With r2SCAN+rVV10, we obtain for the reaction RuO3(OH)* + H2 → RuHO2(OH)2* on disordered RuO2 layer on Ru(0001), with 3.8 OH per nm² (a model of ruthenium's native oxide), carrying the product of O-H* + RuO4 → O-RuO3(OH)* (1.57 nm² cell) (remark: not checked against measurements; one patch of a glass that a learned potential made; the reference surface relaxed to a lower form; the surface rearranged as it relaxed) an activation barrier (from the adsorbed state) of 1.15 eV and a transition-state energy (relative to the separated reactants) of 1.01 eV.
Calculations on the reaction O-H* + SiMe2(NMe2)2 → O-SiMe2(NMe2)* + HNMe2 (SiMe2(NMe2)2 = bis(dimethylamino)dimethylsilane) on OH-terminated wz-CoO(0001), 5.7 bridge-bonded OH per nm², a model for cobalt's native oxide (cell footprint 1.40 nm²) with rev-vdW-DF2//r2SCAN+rVV10 (remark: r2SCAN+rVV10 missed its lab check on barriers; a lower path may exist; includes a rearrangement of the surface; this method nearly closes the oxide's gap) yield an activation barrier (from the adsorbed state) of 0.77 eV.